Formula  System  Functional  Remark  50% accumulation frequency of the lattice thermal conductivity [THz]  Phonon mean free path at 50% cumulative thermal conductivity [nm]
β-carborundum  Cu_Si, neutral, 3 unpaired electrons, 1e20 defects/cm³, 300 K, relaxation-time approximation  r2SCAN + T-matrix and Boltzmann transport  this method missed its lab check; leaves out scattering by the defect's spin or reorientation; may not be converged in the phonon mesh  2.1  2400
wurtzite aluminium nitride  Gd_Al, neutral, 1e20 defects/cm³, 300 K, relaxation-time approximation  r2SCAN + T-matrix and Boltzmann transport  this method missed its lab check  7.0  47